Calculated properties

Within LDA+U, a sheet of MnNiCl4 is found to have a largest spin moment on one atom of 4.563 μB. Within HSE06@PBE, the (100) surface of β-Ga2O3 [C2/m] (12.1 Å film) is found to have an ionization potential of 8.40 eV. Within PBEsol, a (001) slab of B1 scandium monophosphide (15.8 Å thick) is found to have a density of states within about 0.2 eV of the Fermi level of 0.135 states/eV per atom. S substituting for Se in Hg3SeTe2 [I-4m2] (1 in 5) was studied in PBEsol, where its substitution energy equals 0.12 eV. Within BLYP, Cs4HFI2 [Cmmm] (remark: doubtful: the cell and its end members may not have kept one structure) is found to have an energy of mixing from Cs2FI and Cs2HI in the P4/mbm structure of 2.831 meV/atom. Within PBEsol, a (010) slab of GeSiC [Imm2] (6.8 Å thick) is found to have a surface energy of 1.51 J/m². Within MACE-MPA-0 (machine-learned potential), Zr2SnMoTe8 [P2/m] (remark: not the ground state; doubtful: it includes the strain energy of another functional's geometry) is found to have an energy of formation of -0.49 eV per atom. Within PBE+D3(BJ), TaNbSe2Te2 [Cm] is found to have an energy of formation of -0.61 eV per atom.